Simulation summary

gas-phase dissociative electron attachment e⁻ + TiCl4(PMe3) → TiCl4⁻ + PMe3 / r2SCAN-D4//ωB97X-D3(BJ) (remark: not checked against measurements) / thermodynamic threshold (T = 0 K) -1.62 eV
one Pt atom on suspended graphene bearing a triple-vacancy defect / HSE06+rVV10 on r2SCAN+rVV10 geometries (remark: the same calculation in r2SCAN+rVV10 missed its lab check) / maximum binding energy over all sites, relative to the free atom (positive = bound) 8.63 eV / energy of the lowest-energy site referenced to the adatom on the pristine sheet -7.03 eV